Computed values

crystal & system & method & isotropic hyperfine parameter a for ¹⁷O [MHz] & ¹⁷O anisotropic HFCC A$_{aniso}$ (A∥ = A$_{iso}$ + 2A_aniso) [MHz] & ¹⁷O quadrupole coupling constant [MHz] & integrated spin magnetization in the atom's Voronoi volume [electrons] \\
\hline
monoclinic HfO$_2$ & Ta–C complex (TaHf–CO), charge +2, spin 1/2, on the O site with 3 Hf at a mean 2.08 Å, about C1 symmetry, nucleus: O with 1 Ta at 2.01 Å and 2 Hf at 2.11 to 2.20 Å, 2.6 Å from the atom with the most spin & DD-PBE0 on HSE06 geometries & -13.5 & -8.77 & -2.02 & 0.058 \\